Computed values

compound; space group; system; theory; result; lab value
TiGa₄; Im3̄m, cubic; NM calculation; r2SCAN; "density 5.16 g/cc; cohesion energy 3.20 eV per atom; electronic density of states at the Fermi level N(EF) 0.83 per eV per atom"; -
thallium arsenic selenide; R3m, rhombohedral; -; r2SCAN; "density 7.28 g/cc; energy relative to competing phases 7 meV per atom; cohesion energy 2.77 eV per atom"; density = 7.83 g/cm³
Ag₂SrI₄; R3m, rhombohedral; -; r²SCAN+rVV10; "density 4.99 g/cc; energy relative to competing phases 49 meV per atom; cohesion energy 2.95 eV per atom"; -
K₂Cu₂TiSe₄; P222, orthorhombic; -; r2SCAN; "density 4.31 g/cc; energy relative to competing phases 25 meV per atom; cohesion energy 3.79 eV per atom"; -
Ba₂NF; I4₁/amd, tetragonal; -; r2SCAN; "density 5.52 g/cc; energy relative to competing phases 42 meV per atom; cohesion energy 4.36 eV per atom"; -
CrReO₄; C2/m, monoclinic; -; r²SCAN+U; "density 8.13 g/cc; energy relative to competing phases 0 meV per atom; electronic density of states at the Fermi level N(EF) 0.08 per eV per atom"; -
Ac₂BiAs; R3̄m, rhombohedral; -; r²SCAN+rVV10; "density 8.39 g/cc; energy relative to competing phases 24 meV per atom; cohesion energy 4.83 eV per atom; electronic density of states at the Fermi level N(EF) 0.04 per eV per atom"; -
CaY₂ZrO₆; Ibca, orthorhombic; -; r2SCAN; "density 4.69 g/cc; energy relative to competing phases 27 meV per atom; cohesion energy 7.01 eV per atom"; -
RbNi₄S₄; Cmmm, orthorhombic; -; r²SCAN+rVV10; "density 4.03 g/cc; energy relative to competing phases 90 meV per atom; cohesion energy 4.22 eV per atom; electronic density of states at the Fermi level N(EF) 0.50 per eV per atom"; -
β-tridymite silica; P6₃/mmc, hexagonal; -; PBE; "density 1.92 g/cc; energy relative to competing phases 15 meV per atom; cohesion energy 6.37 eV per atom"; "density = 2.2 g/cm³ (high tridymite, given as specific gravity); SiO2 (α-quartz, P3121): cohesive energy = 1857 kJ/mol (298 K, atomisation enthalpy at 25 °C)"
CaRu₃B₂; P6/mmm, hexagonal; -; r2SCAN; "density 7.65 g/cc; energy relative to competing phases 59 meV per atom; cohesion energy 5.84 eV per atom; electronic density of states at the Fermi level N(EF) 0.69 per eV per atom"; -
CrTiS2; P21/m; -; r2SCAN; "density 4.38 g/cc; energy relative to competing phases 38 meV per atom; cohesion energy 4.75 eV per atom; electronic density of states at the Fermi level N(EF) 0.46 per eV per atom"; -